Computed values

Task: estimate the ωB97M-V/C-PCM//B3LYP-D4 with no outer waters and a literature proton hydration energy result for the reaction [Sr(C2HO4)(H2O)6]⁺(aq) ⇌ [Sr(C2O4)(H2O)6](aq) + H⁺(aq) (ligand, in any protonation state: oxalate) (remark: the same calculation in ωB97M-V/SMD missed its lab check).
Answer: acid dissociation exponent at 25 °C 6.5

Q: What does r²SCAN with half a core hole give for an O atom (neighbours Zn at 1.92 Å (which has 4 O), Zn at 1.94 Å (4 O), Zn at 1.96 Å (4 O), Zn at 2.25 Å (5 O)) in amorphous In-Zn oxide (In:Zn = 1:3) (defect-free, quenched sample 5, rearranged to a lower form, 1 eV broadening, energy scale calibrated to ZnO's measured peak) (remark: not checked against measurements; a learned potential made the glass)?
A: The O K-edge XANES peak height (absolute cross section, peak 1 of 3) is 1.08 Mb, the X-ray absorption cross-section σ at the 2nd of 3 O K-edge peaks is 0.70 Mb and the O K-edge absorption cross section at the 3rd of 3 peaks is 0.52 Mb.